| compound | symmetry | case | theory | calculated band gap [eV] | experiment |
|---|---|---|---|---|---|
| cubic Fe1 O6 Sr2 Ti1 | Fm3̄m | +3% uniaxial strain parallel to [110] | PBEsol | 0.00 | - |
| HfSiO4 | Cmmm | - | HSE06@PBE | 3.64 | HfSiO4 (amorphous): band gap = 6.0 eV |
| hexagonal O1 Sr1 | P6₃/mmc | B4-type starting model | HSE06@PBE | 4.22 | O1 Sr1 (Fm-3m): band gap = 5.8 eV |
| cubic Co2 Cu1 I2 P2 | F4̄3m | - | PBE | 0.00 | - |
| Mg7La | P4/mmm | -1% biaxial strain in the (001) plane | PBEsol | 0.00 | - |
| trigonal Au1 Ni1 Pd1 Sn1 | P3m1 | -2.4% biaxial strain parallel to (112̄0) | r²SCAN | 0.00 | - |
| monoclinic Nb1 O4 Zr1 | Pc | - | r²SCAN | 0.00 | - |
| monoclinic B3 In1 N2 P2 | P2₁/m | - | PBE+D3(BJ) | 0.00 | - |
| rutile GeO₂ | - | +2% equibiaxial strain in (100), other strain components zero | GW (G0W0@PBE) | 2.26 | unstrained GeO2 (rutile, P42/mnm): optical gap = 5.35 eV (direct-allowed transition) |
| tetragonal ordered In₀.₅Al₀.₅Sb | P4̄m2 | +0.5% uniaxial strain parallel to [100] | PBE0 | 1.91 | - |
| Nb1 Re1 S4 | - | 2D sheet | HSE06@PBE | 1.89 | - |
| orthorhombic Ag1 Mo1 | Cmmm | -1.2% biaxial strain parallel to (010) | LAK | 0.00 | - |
| monoclinic O6 Sc2 Si1 Zn1 | P2₁/c | +2.25% [100]/[010] shear strain | WC | 4.29 | - |
| MnP-type PtSi | - | +2.4% biaxial strain parallel to (001) | PBE | 0.00 | unstrained PtSi (B31, Pnma): band gap = 0 eV (a metal, no gap) |
| monoclinic Cd1 Mg5 O6 | C2/m | keeping the Mg₅ZnO₆ lattice | PBE | 3.14 | - |
| hexagonal S4 Ta3 | P6₃/m | - | PBE | 0.00 | - |